Simulation summary

breakdown of Ir(CH$_2$CHCH$_2$)(CO)$_3$* into Ir(CO)$_3$* and CH$_2$CHCH$_2$* on an Ir(211) surface carrying a preadsorbed O layer of 7.7 atoms per nm², lateral cell area: 1.82 nm² by r2SCAN+rVV10//rev-vdW-DF2 (remark: the same calculation in rev-vdW-DF2 missed its lab check on clean surfaces' barriers; an adsorbed state may be short-lived; it may split as it lands; the barrier may be too high, as the path starts above the reactants' lowest state; a lower path may have been missed) => activation barrier from the adsorbed reactant 0.84 eV